First-principles data

formula, system, theory, remark, molecular adsorption energy (negative if bound) [eV]
bare (100) face of TiN, "tricarbonyl(trimethylenemethane)ruthenium adsorbed on a full inhibitor layer of dichlorodimethylsilane (bound by SiMe2Cl2 → SiC2H6Cl* + Cl*; 1.7 per nm²), 1.78 nm² cell", r2SCAN+rVV10, not checked against measurements; its electronic state is in doubt, -1.07
OH-terminated amorphous HfO2 (6.7 OH nm⁻²), "Hf(NO3)4 adsorbed on a full inhibitor layer of (dimethylamino)trimethylsilane (bound by SiMe3(NMe2) + H* → SiC3H9* + C2H7N; 2.5 per nm²), less one molecule per cell,, 1.19 nm² cell", ωB97M-V//r2SCAN+rVV10, not checked against measurements; one patch of a glass that a learned potential made, -2.42
clean (111) facet of Cu, "tricarbonyl(trimethylenemethane)ruthenium adsorbed on a full inhibitor layer of HCOOH (bound by HCOOH → CHO2* + ½ H2; 6.7 per nm²), 1.48 nm² cell", r2SCAN+rVV10, not checked against measurements, -0.55
clean (0001) facet of Ru, "tricarbonyl(trimethylenemethane)ruthenium adsorbed on a full inhibitor layer of butyltrihydroxysilane (bound by Si(nBu)(OH)3 → SiC4H11O3* + ½ H2; 5.1 per nm²), 1.57 nm² cell", r2SCAN+rVV10, not checked against measurements, -0.42
clean (110) facet of W, "isopropoxodimethylaluminium adsorbed on a full inhibitor layer of aniline (bound by aniline → C6H6N* + ½ H2; 2.7 per nm²), 1.48 nm² cell", r2SCAN+rVV10, not checked against measurements, -1.36